exit-channel complex of the gas-phase WCl5 + Si(OSiH3)3 → WCl4 + SiCl(OSiH3)3 reaction, triplet; second reactant: a molecular model of an E′ centre, which is a threefold Si with an unpaired electron; surface modeled: silica by ωB97X-D3(BJ) => entropy at 298 K and 1 bar relative to the separated reactants -200.2 J/(mol K), total Hirshfeld charge on the first reactant's atoms -0.11 e, net spin population on the first reactant's atoms 1.98
reactant complex of the gas-phase addition MoO2(acac)2 + SiH2Cl2 → MoO(SiH2ClO)(acac)2Cl, singlet; acac: acetylacetonate by ωB97X-D3(BJ) => entropy at 298 K and 1 bar relative to the separated reactants -162.0 J/(mol K), total Hirshfeld charge on the first reactant's atoms 0.08 e
the reactant complex of the gas-phase protolysis RuF5 + H2O2 → Ru(OOH)F4 + HF, quartet by ωB97X-D3(BJ) => entropy at 298 K and 1 bar relative to the separated reactants -144.9 J/(mol K), F-H distance (additional bond between the two reactants) 1.54 Å, F-H Mayer bond order (additional bond between the two reactants) 0.13, total Hirshfeld charge on the first reactant's atoms -0.29 e, net spin population on the first reactant's atoms 1.99
encounter complex in the gas-phase protolytic reaction of WO(CH3O)3Cl with CH3OH yielding WO(CH3O)4 and HCl, singlet state by ωB97X-D3(BJ) => entropy at 298 K and 1 bar relative to the separated reactants -173.8 J/(mol K), total Hirshfeld charge on the first reactant's atoms -0.16 e
the reactant complex of the gas-phase oxidative addition Rh(C2H4)Cp + HF → RhH(C2H4)CpF, singlet by ωB97X-D3(BJ) => entropy at 298 K and 1 bar relative to the separated reactants -113.6 J/(mol K), total Hirshfeld charge on the first reactant's atoms -0.08 e
an intermediate of the gas-phase reaction RuCp2 + Si(NH2)(OSiH3)3 → Ru(NH2)Cp + Si(OSiH3)3(cyclo[CHCHCHCHCH]), singlet, with both the old and the new bonds; second reactant: a molecular model of an amino group on oxide; surface modeled: silicon oxynitride by ωB97X-D3(BJ) => entropy at 298 K and 1 bar relative to the separated reactants -227.1 J/(mol K), total Hirshfeld charge on the first reactant's atoms 0.35 e
the reactant complex of the gas-phase ligand exchange Mo(C2H5)Cl3 + Zn(C2H5)2 → Mo(C2H5)2Cl2 + Zn(C2H5)Cl, triplet by ωB97X-D3(BJ) (ωB97X-V for some structures) => entropy at 298 K and 1 bar relative to the separated reactants -187.6 J/(mol K)
reactant complex of the gas-phase protolysis Ti(N(CH3)2)2Cl2 + HCOOH → Ti(N(CH3)2)2(HCOO)Cl + HCl, singlet state by ωB97X-D3(BJ) => entropy at 298 K and 1 bar relative to the separated reactants -171.1 J/(mol K), total Hirshfeld charge on the first reactant's atoms -0.09 e